Computed values

crystal	functional	remark	migration energy of the Cl–vacancy pair on Cu sites along [1$\bar{1}$0] [eV]	migration energy of the Cl–vacancy pair on Cu sites along [11$\bar{3}$] [eV]	Cl interstitial(cy) migration barrier along [1$\bar{1}$0] [eV]	Cl interstitial(cy) migration barrier along [11$\bar{3}$] [eV]
Cl diffusion along the Σ11 (332)[1-10] symmetric tilt grain boundary in fcc Cu	RPBE	the same calculation in r2SCAN missed its lab check	0.63	1.20	0.31	1.31